crystal & symmetry & method & result \\
\hline
AlInTe$_4$Zn & I$\bar{4}$ & r2SCAN+rVV10 & calculated density 5.28 g cm⁻³; E$_{compound}$ − E$_{competing}$ phases -1 meV per atom; cohesive energy (E$_{coh}$) 3.08 eV atom⁻¹ \\
IrO$_{12}$Sr$_4$Ti$_3$ & P4/m & HSE06 & calculated density 6.14 g cm⁻³; E$_{compound}$ − E$_{competing}$ phases -4 meV per atom \\
InLiMg$_6$O$_8$ & Fm$\bar{3}$m & r2SCAN & calculated density 4.24 g cm⁻³; cohesive energy (E$_{coh}$) 5.00 eV atom⁻¹ \\
BaPt$_2$ & Fd$\bar{3}$m & r2SCAN+rVV10 & calculated density 13.98 g cm⁻³; E$_{compound}$ − E$_{competing}$ phases -81 meV per atom; cohesive energy (E$_{coh}$) 5.69 eV atom⁻¹; electronic DOS g(E$_F$) 0.46 per eV per atom \\